At the HSE06 level, HfTa3C3 (R3m) shows a near-Fermi-level density of states (DOS, window half-width ≈ 0.4 eV) of 0.320 states/eV per atom.
At the HSE06 level, a neutral V_Ti center (site 2 of 2) in AlNTi2 (R3m) (28-atom cell) shows a near-Fermi-level density of states (DOS, window half-width ≈ 0.4 eV) of 0.330 states/eV per atom.
At the r²SCAN+rVV10 level, Co4O8Sr (R-3m) shows a near-Fermi-level density of states (DOS, window half-width ≈ 0.4 eV) of 0.496 states/eV per atom, a spin polarization P close to the Fermi level of -72.31 % and a highest spin moment of any atom of 0.433 μB.
At the HISS level, a neutral V_Ca center (next to 4 Ca and 12 Ni) in Ca3LaNi8 (R3m) (36-atom cell) shows a near-Fermi-level density of states (DOS, window half-width ≈ 0.4 eV) of 0.353 states/eV per atom.
According to HSE06, Hf14Si9Sr (C2/m) (middle pair) has a near-Fermi-level density of states (DOS, window half-width ≈ 0.4 eV) of 0.399 states/eV per atom.
At the HSE06 level, a neutral V_Ta center (site 1 of 2) in C4HfNbTa2 (Pmm2) (32-atom cell) (remark: doubtful) shows a near-Fermi-level density of states (DOS, window half-width ≈ 0.4 eV) of 0.199 states/eV per atom.
According to LDA, CuHfZr2 (P4/mmm) has a near-Fermi-level density of states (DOS, window half-width ≈ 0.4 eV) of 0.911 states/eV per atom.
At the HISS level, Al6CoIrNi4 (I4mm) shows a near-Fermi-level density of states (DOS, window half-width ≈ 0.4 eV) of 0.290 states/eV per atom.
At the r2SCAN level, modified-fluorite ruthenium dioxide shows a near-Fermi-level density of states (DOS, window half-width ≈ 0.4 eV) of 0.517 states/eV per atom.
According to PBEsol, Pb substituting for Sn in SrLa2Sn2 (P4/mbm) (1 in 12) has a near-Fermi-level density of states (DOS, window half-width ≈ 0.4 eV) of 0.815 states/eV per atom.
According to LDA, AsGe2La4 (I-42d) has a near-Fermi-level density of states (DOS, window half-width ≈ 0.4 eV) of 0.693 states/eV per atom.
At the PBEsol level, a neutral Hf_Mg center (site 1 of 2) in Hf2Mg3N6Ta (C2/m) (36-atom cell) shows a near-Fermi-level density of states (DOS, window half-width ≈ 0.4 eV) of 0.163 states/eV per atom.